Calculated properties

surface-fluorinated (-111)-oriented monoclinic HfO2 (fluorine areal density 18.3 nm⁻²), surface Hf atom (bonded to 4 F and 4 O; 2.2 Å below the adsorbate-free surface's top heavy atom; one of 2 alike) beside reacted HfI4 (split into HfI3 (on F) and I (on Hf)), at a coverage of 0.76/nm² by PBEsol ΔSCF on r2SCAN+rVV10 geometries (remark: its lab check passed, but had no case like this; the surface is metastable, as it has a lower form; its calibration, in a metal, may not carry over; other products may be lower; less sure, as electrons probably drifted into a level that the hole pulls down; less sure for a transition metal in a compound) -> core-level Hf 4f7/2 binding energy (from the vacuum level of the adsorbate-free surface, calibrated to one measured line) 24.36 eV
amorphous SiO2 with 4.1 OH groups/nm², Hf atom (in C3H9HfNO; bonded to O and N, and to 2 O of the surface) of the adsorbed product of the step (O)2Hf(NEtMe)2* + H2O → (O)2Hf(NEtMe)(OH)* + HNEtMe (earlier: Hf(NEtMe)4 binds at O-H and loses NEtMe as HNEtMe, then the grafted group loses NEtMe as HNEtMe to another O-H), at a coverage of 0.69/nm² by PBEsol ΔSCF on r2SCAN+rVV10 geometries (remark: its lab check passed, but had no case like this; one small patch, and a learned potential made the glass; the surface is metastable, as it has a lower form; its calibration, in a metal, may not carry over; the product may have lower forms; less sure for a transition metal in a compound) -> core-level Hf 4f7/2 binding energy (from the vacuum level of the adsorbate-free surface, calibrated to one measured line) 21.77 eV